Calculations on HgCdZn6Se8 [P-42m] with PET-OMat-S (machine-learned potential) yield a shear modulus (Hill average) of 23.63 GPa, a Young's modulus (Hill average) of 61.54 GPa, an elastic constant C11 of 71.44 GPa, an elastic constant C12 of 41.95 GPa, an elastic constant C13 of 41.88 GPa and an elastic constant C33 of 71.65 GPa.